With r2SCAN, we obtain for Sc3Pd12Cu (P4/mmm) a mean interband ε2 from 800 to 2500 nm of 27. With r²SCAN+rVV10, we obtain for La4BiSe2S (Imma, orthorhombic) a mean interband ε2 from 800 to 2500 nm of 13. With r2SCAN, we obtain for Sc2ZrZn (P4/mmm, tetragonal) a mean interband ε2 from 800 to 2500 nm of 40. Calculations on CrMn2CoN (P4/mmm, tetragonal) with r2SCAN yield a mean interband ε2 from 800 to 2500 nm of 22. Calculations on Y2CoRuSi2 (P-4m2, tetragonal) with r2SCAN yield a mean interband ε2 from 800 to 2500 nm of 31. Calculations on RhGeSb (P21/c, monoclinic) with r2SCAN yield a mean interband ε2 from 800 to 2500 nm of 33. With r2SCAN, we obtain for Ba2Zn2GeSi (P4mm) a mean interband ε2 from 800 to 2500 nm of 9.8. Calculations on Ti3TaRu2 (P4/mmm, tetragonal) with r2SCAN yield a mean interband ε2 from 800 to 2500 nm of 34. With r2SCAN, we obtain for LiPrGe2 (Pnma, orthorhombic) a mean interband ε2 from 800 to 2500 nm of 19. With r2SCAN, we obtain for HfZr2Ru5B2 (P4/mbm, tetragonal) a mean interband ε2 from 800 to 2500 nm of 26. Calculations on Ti4Ta2C5 (C2/m, monoclinic) with r2SCAN yield a mean interband ε2 from 800 to 2500 nm of 27. Calculations on La2Ir4GeP3 (P-4m2, tetragonal) with r2SCAN yield a mean interband ε2 from 800 to 2500 nm of 23.